Simulation summary

In3GaS4 (P3m1), on the lattice of In3GaSe4 by LDA (VWN) => theoretical bandgap 0.25 eV
AuAg (P6₃/mmc) by rSCAN (remark: doubtful: it includes the strain energy of another functional's geometry) => formation energy from the elements 0.16 eV/atom; vs experimental value: Ag0.5Au0.5 (alloy, Fm-3m): formation enthalpy = -0.95 kcal/mol (solid solution)
ZrGe₂SiO₈ (Cmm2) by rigid-ion Morse (force field) => lowest zone-centre optic mode frequency (negative when imaginary) 74.89 cm^-1
MgZn₅STe₅ (P3m1), at the lattice parameters of CdZn₅STe₅ by PET-MAD-S 1.6 (machine-learned potential) => polycrystalline shear modulus in the Voigt-Reuss-Hill approximation 21.83 GPa, VRH Young's modulus 56.42 GPa, elastic stiffness coefficient c11 75.98 GPa, elastic stiffness coefficient c12 31.50 GPa, elastic stiffness coefficient c13 24.92 GPa, elastic stiffness coefficient c33 92.63 GPa
SiC (P3m1), [0001] axis strained by +3%, remaining dimensions unchanged by PET-OMat-S (machine-learned potential) => E_strain 14.63 meV per atom, uniaxial stress σ (positive in tension) 14.52 GPa
SnGe (P6₃mc) by DFT (PBEsol) => unit cell dimension a 4.307 angstrom, lattice parameter c 7.082 angstrom, volumetric mass density 5.585 g/cm^3, average nearest-neighbour interatomic distance 2.640 angstrom
Ba₂HfS₄ (I4/mmm), +0.75% biaxial strain parallel to (100) by PET-MAD-S 1.6 (machine-learned potential) => E_strain 1.260 meV per atom, average in-plane stress (tensile positive) 0.973 GPa
NiAs-type SnCu, under uniaxial strain of -1.5% in the [0001] direction by DFT (PBEsol) => D(E) averaged from about 0.2 eV below to about 0.2 eV above EF 0.323 states/eV per atom, mean Fermi speed 11.73 10⁵ m/s, uniaxial stress σ (positive in tension) -2.170 GPa
W₂MoO₉ (Cmmm), +3% biaxial strain parallel to (001) by DFT (PBEsol) => distance from oxygen to the furthest atom in its first coordination sphere 1.952 angstrom, (001) out-of-plane strain -0.334 %
Rb₂AgInCl₆ double perovskite by DFT (PBEsol) => theoretical bandgap 0.76 eV
Zr₅C₂N₃ (R-3m) by MACE-MPA-0 (machine-learned potential) => polycrystalline shear modulus in the Voigt-Reuss-Hill approximation 167.7 GPa, VRH Young's modulus 413.6 GPa, elastic stiffness coefficient c11 478.8 GPa, elastic stiffness coefficient c12 148.2 GPa, elastic stiffness coefficient c13 153.6 GPa, elastic stiffness coefficient c33 454.7 GPa
Zr₂Mo₅CrN₈ (P2/m), at 6 gigapascals by MACE-MPA-0 (machine-learned potential) => cell volume per atom 10.3 Å³/atom
CdGeN₂ (P3m1) by DFT (PBE) => formation energy from the elements 0.23 eV/atom
Pt₄GeSi₃ (Pm), -0.5% biaxial strain parallel to (010) by PW91 => D(E) averaged from about 0.2 eV below to about 0.2 eV above EF 0.227 states/eV per atom
CdI2-type MgBr₂, +1% biaxial strain parallel to (0001) by GW (G0W0@PBE) => theoretical minimum direct band gap 6.259 eV; vs experimental value: unstrained MgBr2 (P-3m1): band gap = 8.2 eV
LiGaSTe (R3m) by HSE06@PBE => theoretical bandgap 2.24 eV